compound & case & theory & remark & result \\
\hline
three-coordinated Si defect (2 × Si, 1 × O neighbors) near the interface of Si(001) with SiO2 & 1.2 Å into the Si from interface 1, total charge 0, reaction: Si-Cl + H2O → Si-OH + HCl & RPBE & one path at one site in one model; an end point may not be fully relaxed; not checked against measurements & activation energy of the forward reaction 1.60 eV; energy of the transition state relative to the final state 0.13 eV; reaction energy, ΔE 1.47 eV \\
a regular Si-O bond near the interface of SiO2 on 4H-SiC(11-20) & 0.2 Å into the 4H-SiC from interface 1, total charge 0, reaction: Si-O + H2 → Si-H + H-O & HSE & one path at one site in one model; not checked against measurements & activation energy of the forward reaction 3.12 eV; energy of the transition state relative to the final state 1.44 eV; reaction energy, ΔE 1.68 eV \\
germanium dangling bond with two Si back-bonds and one Ge back-bond near the SiO2/Si0.75Ge0.25(001) interface, Si0.75Ge0.25 relaxed & 0.9 Å into the Si0.75Ge0.25 from interface 1, total charge 0, reaction: Ge• + HCl → Ge-Cl + H & r²SCAN & one path at one site in one model; the released atom ends up bonded, not free; an end point may not be fully relaxed; the climb out of an intermediate well exceeds this barrier; more than one step, with one saddle converged; the path dips below its start; not checked against measurements & activation energy of the forward reaction 0.21 eV \\